DFT results

W diffusion along the Σ3 (111)[1-10] symmetric tilt grain boundary in fcc Ir was studied in DFT (PBEsol) (remark: the same calculation in r2SCAN missed its lab check), where its segregation energy from its most stable site in bulk Ir (negative if bound) equals -0.08 eV.